formula; case; functional; remark; ΔE_elec (doublet − quartet) [eV]
gaseous CoCp(OH2)⁺; quartet, cation of: aqua(cyclopentadienyl)cobalt; B2GP-PLYP-D3(BJ)//ωB97X-D3(BJ); the doublet is spin-contaminated, so the true gap may differ much; 0.67
gaseous Co(SiCl3)⁺; quartet, rearranged, cation of: (trichlorosilyl)cobalt; r2SCAN-D4//ωB97X-D3(BJ); "the doublet is spin-contaminated, so the true gap may differ much; a ground state's spin is unsure"; 0.08
gaseous FeI(CO)2; name: dicarbonyliodoiron; PBE0-D3(BJ)//ωB97X-D3(BJ); -; 0.42
gaseous IrClBr2⁺; quartet, cation of: dibromochloroiridium; r2SCAN-D4//ωB97X-D3(BJ); a ground state's spin is unsure; 0.05
gaseous RuF(CO); name: carbonylfluororuthenium; PBE0-D3(BJ)//ωB97X-D3(BJ); the doublet is spin-contaminated, so the true gap may differ much; 0.39
gaseous Mo(iPrCp)2⁺; quartet, cation of: bis(isopropylcyclopentadienyl)molybdenum; PBE0-D3(BJ)//ωB97X-D3(BJ); -; 0.28
gaseous V(O)H⁻; quartet, anion of: hydridooxovanadium; r2SCAN-D4//ωB97X-D3(BJ); the doublet is spin-contaminated, so the true gap may differ much; 0.37
gaseous ReO; name: rhenium monoxide; B2GP-PLYP-D3(BJ)//ωB97X-D3(BJ); "the doublet is spin-contaminated, so the true gap may differ much; a ground state's spin is unsure; lacks the spin-orbit correction"; 0.04